Calculations on SiHOH/t-WSi₂(112) (Si-terminated) with rev-vdW-DF2 yield a net Bader charge on the adsorbate of 0.19 e, a work function change on adsorption (one adsorbate per 1.24 nm²) of 0.21 eV and a highest harmonic wavenumber of the adsorbate of 3600 cm-1.